| Formula | Case | Functional | Remark | Offset of the solid's Fermi-referenced Ta 4f binding energy from the vacuum-referenced Ta 4f ionization energy of gaseous TaF₅ [eV] | ΔEB(Ta 4f) relative to the mean line inside the electrode [eV] | Initial-state component of the tantalum 4f chemical shift from the mean peak position inside the electrode [eV] | Final-state component of the Ta 4f CLS (vs. mean line in the electrode interior) [eV] |
|---|---|---|---|---|---|---|---|
| TaN(001)/a-HfO₂/TaN(001) (+4.8 O/nm²) | Ta atom (bonded to 6 N at 2.14 to 2.32 Å and 1 Ta at 2.75 Å; 2.3 Å into the electrode from the electrode's outer plane) in a stack | PBEsol ΔSCF on r2SCAN geometries | atoms' shifts narrowly missed their lab check; one small model of the interface; the stack has a lower, rebuilt form | -11.49 | -0.10 | -0.21 | 0.11 |